tetragonal cerium manganese iron germanide (CeMnFeGe$_{2}$) [I$\bar{4}$m2] / PBEsol / highest spin moment of any atom: 2.361 μB
monoclinic hafnium vanadium oxide (HfV$_{2}$O$_{6}$) [C2/m], (110) surface plane, 12.9 Å slab / AM05 / highest spin moment of any atom: 0.994 μB
cubic GdPdBi intermetallic [F$\bar{4}$3m] / r2SCAN / highest spin moment of any atom: 7.084 μB
orthorhombic Cl$_{2}$CrF [Immm] / MVS / highest spin moment of any atom: 2.910 μB